First-principles data

We ran r2SCAN on La-substituted HfO2 in the tetragonal P42/nmc structure (6.25% of cation sites, filled layer by layer in adjacent planes normal to the polar phase's c axis) with charge-balancing vacancies on 1.56% of the O sublattice (unstrained Hf30La2O63 supercell) (remark: the same calculation in r2SCAN+rVV10 missed its lab check; the tetragonal cell is distorted, and is tetragonal only on average) and found that its energy relative to the polar o-phase (Pca2_1) is 8.6 meV per formula unit.

We ran B2GP-PLYP-D3(BJ)//ωB97X-D3(BJ) on the gas-phase dissociative ionization e⁻ + GeH3(OMe) → GeH2(OMe)⁺ + H + 2 e⁻ (remark: not checked against measurements) and found that its 0 K thermochemical threshold energy is 10.65 eV.

When the gas-phase dissociative ionization e⁻ + iPrCp → C8H10⁺ (SMILES CC(C)C1=CC=C[C]1) (rearranged) + H + 2 e⁻ (parent molecule: isopropylcyclopentadienyl radical) is calculated with CCSD(T)//ωB97X-D3(BJ) (remark: not checked against measurements), the 0 K thermochemical threshold energy is 12.11 eV.

When the surface reaction SiH2Cl2_ad → SiH2Cl_ad + Cl_ad on Si-precovered, Si-terminated C54-TiSi2(111) (8.8 Si_ad nm⁻²) (slab cell with a surface area of 1.36 nm²) is calculated with rev-vdW-DF2 (remark: this method missed its lab check on clean surfaces' barriers; it binds differently on the clean surface; the clean surface's value is doubtful), the transition-state destabilization relative to the clean surface, both energies referenced to the gas (positive = less stable) is 0.77 eV.

When substitutional Sn on one Al site 2.3 Å below the Al-terminated θ-CuAl2(001) surface is calculated with r2SCAN+rVV10 on rescaled rev-vdW-DF2 geometries (remark: the same calculation in rev-vdW-DF2 missed its lab check on pure metals), the energy to substitute tin for aluminum, with solid α-tin and solid aluminum as reservoirs is 0.97 eV and the ΔE_seg (this site minus the equivalent site at 4.7 Å depth) is 0.07 eV.

We ran DD-PBE0 on HSE06 geometries on Cu substituting for Si in disilicon dinitride oxide (Si2N2O) (Cmc2_1, No. 36) (charge -1, spin 1, about C1 symmetry, nucleus: Si with 1 O at 1.64 Å and 3 N at 1.69 to 1.74 Å, 3.08 Å from the atom with the most spin) (remark: the isotropic part lacks core polarization) and found that its ²⁹Si isotropic hf coupling (A_xx + A_yy + A_zz)/3 is -2.63 MHz and its b(²⁹Si) (A∥ = a + 2b) is -0.94 MHz.

When As substituting for Si adjacent to an interstitial H atom in quartz (silica) (P3_221, No. 154) (M_tot = 1 μ_B at q = -1, M_tot = 0 μ_B at q = -2, metastable state at q = -1) is calculated with HSE06 (remark: one charge is never the lowest (negative U); the pair isn't bound at some charges; such energies were too low in their lab check), the vertical photoionization energy for electron emission from charge state -2 is 3.35 eV and the vertical emission energy for radiative capture of a hole by the defect in charge state -2 is 4.48 eV.

We ran harmonic transition-state theory on r2SCAN+rVV10//rev-vdW-DF2 on O2* -> 2 O* on Si-terminated CoSi2(111) (remark: the same calculation in rev-vdW-DF2 missed its lab check on barriers; it probably has a faster way to split; no saddle, as the path falls straight to the products; a reactant or product has no intact minimum) and found that its log₁₀(k_−1/s⁻¹), reverse step, per site with θ = 1 for each reacting adsorbate, T = 300 °C is -15.0.